| Formula | System | Functional | Remark | Result |
|---|---|---|---|---|
| HF adsorbed on Ru(0001), with a full layer of H in fcc hollows | coverage 0.99 per nm², intact | RPA@PBEsol//r2SCAN+rVV10 | not checked against measurements | ΔE_ads (negative means binding) -0.06 eV |
| SiH2Cl2 adsorbed on the clean p(2×2) Si0.5Ge0.5(100) surface with buckled dimers | coverage 0.82 per nm², intact | rev-vdW-DF2//r2SCAN+rVV10 | the same calculation in r2SCAN+rVV10 missed its lab check; one random arrangement of the alloy; at best metastable, as a reacted form is lower in r2SCAN+rVV10 | ΔE_ads (negative means binding) -0.42 eV |
| Cl adatom on Mo(110) precovered with 5.3 C atoms per nm² | 1.12 nm² cell | rev-vdW-DF2 | this method missed its lab check on clean surfaces; the surface itself rearranges; the layer has a lower arrangement that the search missed | binding energy to the surface (negative if bound) -4.34 eV; adsorption energy difference from the bare surface (positive if weaker) 0.08 eV |
| H2O2 adsorbed on Ni(111) | - | optB88-vdW//rev-vdW-DF2 | the same calculation in rev-vdW-DF2 missed its lab check | binding energy to the surface (negative if bound) -0.60 eV; formation energy referenced to gas-phase H2O and H2 2.80 eV |
| Hf(MeCp)2Me(OMe) adsorbed on bare Cu2O(111) | coverage 0.81 per nm², intact | RPBE-D3//r2SCAN+rVV10 | not checked against measurements; at best metastable, as a reacted form is lower in r2SCAN+rVV10 | ΔE_ads (negative means binding) -2.24 eV |
| SiCl4 adsorbed on bare amorphous InGaZnO4 | coverage 0.86 per nm², intact | RPBE-D3//r2SCAN+rVV10 | not checked against measurements; one small patch, and a learned potential made the glass; at best metastable, as a reacted form is lower in r2SCAN+rVV10 | ΔE_ads (negative means binding) -0.84 eV |
| HfCp2Cl2 adsorbed on amorphous SiO2 with 4.1 F per nm² | coverage 0.69 per nm², intact | HSE06-D3//r2SCAN+rVV10 | not checked against measurements; one small patch, and a learned potential made the glass; the surface is metastable, as it has a lower form | ΔE_ads (negative means binding) -0.91 eV |
| C2H6 adsorbed on Ge(100)-(2×1), with one H on each dimer atom | coverage 0.78 per nm², intact | r2SCAN+rVV10 | not checked against measurements | ΔE_ads (negative means binding) -0.19 eV |
| Rh(acac)(cod) adsorbed on Rh(111) precovered with 1.3 acac per nm² | 1.57 nm² cell, acac: acetylacetonate, cod: 1,5-cyclooctadiene | r2SCAN+rVV10//rev-vdW-DF2 | the same calculation in rev-vdW-DF2 missed its lab check on clean surfaces; the slab's lower magnetic state isn't used | binding energy to the surface (negative if bound) -3.05 eV; adsorption energy difference from the bare surface (positive if weaker) 0.33 eV |
| AlH2F(ads) on Ir(111) | - | optB88-vdW//rev-vdW-DF2 | the same calculation in rev-vdW-DF2 missed its lab check; a bond is so stretched that an adsorbate may be little more than its pieces | binding energy to the surface (negative if bound) -3.88 eV; formation energy with Al(s), HF(g) and H2(g) as reference states -4.55 eV |
| atomic N adsorbed on bare monoclinic HfO2(-111) | coverage 0.76 per nm² | RPBE-D3//r2SCAN+rVV10 | not checked against measurements; a bond of the surface opens | ΔE_ads (negative means binding) -2.12 eV; adsorption energy E_ads, with ½ E(N2) as the adsorbate reference 2.94 eV |
| AsH3 on the 2×1 reconstructed Si(100) surface terminated by one H per dimer atom | coverage 0.85 per nm², intact | RPBE-D3//r2SCAN+rVV10 | not checked against measurements | ΔE_ads (negative means binding) -0.20 eV |
| Pt(MeCp)Me3 adsorbed on bare NiSi(010), in the setting Pnma, whose b is the shortest axis | coverage 0.89 per nm², intact | rev-vdW-DF2 | not checked against measurements; may include a relaxation of the slab itself; partly dissociated, with a bond stretched by over 18%; the thin slab distorts; the surface is metastable, as it has a lower form; at best metastable, as a reacted form is lower in r2SCAN+rVV10 | ΔE_ads (negative means binding) -1.42 eV |
| MeCN adsorbed on hydroxylated α-Al2O3(0001), with 15.3 bridging OH per nm² | coverage 0.73 per nm², intact | r2SCAN+rVV10 | not checked against measurements | ΔE_ads (negative means binding) -0.52 eV |
| cyclo[C(CH2CH3)(SiH3)CHCHCHCH](ads) on NiSi2(111), Si-terminated | - | optB88-vdW//rev-vdW-DF2 | the same calculation in rev-vdW-DF2 missed its lab check | binding energy to the surface (negative if bound) -0.97 eV; formation energy taking CH4(g), SiH4(g) and H2(g) as reference states 6.21 eV |
| B2H6 adsorbed on a free monolayer of MoS2 | coverage 0.72 per nm², intact | ωB97M-V//r2SCAN+rVV10 | not checked against measurements | ΔE_ads (negative means binding) -0.27 eV |
| H2 adsorbate on a clean NiAl(110) substrate | coverage 1.08 per nm², intact | r2SCAN+rVV10 | this method missed its lab check | ΔE_ads (negative means binding) -0.08 eV |
| benzotriazole adsorbed on W(110), with half a layer of O in threefold hollows (2×1) | coverage 0.88 per nm², intact | r2SCAN+rVV10 | not checked against measurements | ΔE_ads (negative means binding) -2.30 eV |
| TaF5 adsorbed on the clean anatase TiO2(101) surface | coverage 0.86 per nm², intact | RPBE-D3//r2SCAN+rVV10 | not checked against measurements; counts from the monomer, though the vapour can be largely dimers | ΔE_ads (negative means binding) -1.56 eV |
| AlMe3 adsorbed on fluorinated hexagonal La2O3(0001), with 15.0 F per nm² | coverage 0.83 per nm², intact | HSE06-D3//r2SCAN+rVV10 | not checked against measurements; one of several forms of this termination; counts from the monomer, though the vapour can be largely dimers; the surface is metastable, as it has a lower form | ΔE_ads (negative means binding) -1.51 eV |
| Al(CH3CH(CH2)CH3)2(2,4-pentanedionate) adsorbed on a (111)-oriented Al3Sc substrate with a mixed Al/Sc terminating layer | acac: acetylacetonate | r2SCAN+rVV10//rev-vdW-DF2 | the same calculation in rev-vdW-DF2 missed its lab check | binding energy to the surface (negative if bound) -1.70 eV; formation energy (reference phases: Al(s), CH4(g), H2O(g), H2(g)) 8.07 eV |
| NH3 on a fluorinated rutile GeO2(110) slab with 5.6 terminal and 5.6 bridging F per square nanometre | coverage 0.93 per nm², intact | r2SCAN+rVV10 | not checked against measurements; depends on the slab's thickness | ΔE_ads (negative means binding) -0.38 eV |
| RuCp2 adsorbed on TiN(111), with a full layer of O in the places of the next N | coverage 1.08 per nm², intact | RPA@PBEsol//r2SCAN+rVV10 | not checked against measurements; an idealized termination; a bond of the surface opens | ΔE_ads (negative means binding) -0.64 eV |
| RhCl3 adsorbed on Al/Rh-terminated RhAl(110) | - | optB88-vdW//rev-vdW-DF2 | the same calculation in rev-vdW-DF2 missed its lab check; some starts fell apart, so it may be short-lived | binding energy to the surface (negative if bound) -4.60 eV; formation energy with Rh(s), HCl(g) and H2(g) as reference states -2.16 eV |
| 2,2,6,6-tetramethyl-3,5-heptanedione (enol) adsorbed on bare β-Mo2N(001) | coverage 0.69 per nm², intact | r2SCAN+rVV10 | this method missed its lab check; the surface is metastable, as it has a lower form | ΔE_ads (negative means binding) -3.27 eV |
| adsorbed SiH3Cl on the hydroxylated (-111) surface of monoclinic ZrO2, with 4.5 bridging OH groups per nm² | coverage 0.75 per nm², intact | RPBE-D3//r2SCAN+rVV10 | not checked against measurements; a bond of the surface opens | ΔE_ads (negative means binding) -1.09 eV |
| iPrOH adsorbed on β-Si3N4(0001) with 6.0 F and 6.0 NH per nm² | coverage 0.67 per nm², intact | ωB97M-V//r2SCAN+rVV10 | not checked against measurements | ΔE_ads (negative means binding) -0.63 eV |
| BCl3 adsorbed on bare α-MoO3(010) | coverage 0.77 per nm², intact | HSE06-D3//r2SCAN+rVV10 | not checked against measurements | ΔE_ads (negative means binding) -0.35 eV |
| O2/β-Ga2O3(010) adsorption system, bare surface | coverage 0.73 per nm², intact | r2SCAN+rVV10 | not checked against measurements; the program warned about an electronic state; the gap nearly closes, so it's sensitive to the cell and method; the surface is metastable, as it has a lower form | ΔE_ads (negative means binding) -0.42 eV |
| Al(CH3)Br2 adsorbed on Al-terminated Al3Ti(110) | - | optB88-vdW//rev-vdW-DF2 | the same calculation in rev-vdW-DF2 missed its lab check | binding energy to the surface (negative if bound) -1.85 eV; formation energy (reference phases: Al(s), HBr(g), CH4(g), H2(g)) -3.60 eV |
| SiBr3Cl surface species on a NbSi2(10-12) slab with silicon termination | - | RPBE//rev-vdW-DF2 | the same calculation in rev-vdW-DF2 missed its lab check | binding energy to the surface (negative if bound) 0.26 eV; formation energy relative to HCl(g), SiH4(g), HBr(g) and H2(g) -2.39 eV |
| Hf(OtBu)4 adsorbed on 4H-SiC(0001), with one OH on each top Si atom | coverage 0.56 per nm², intact | ωB97M-V//r2SCAN+rVV10 | not checked against measurements; an idealized termination | ΔE_ads (negative means binding) -0.97 eV |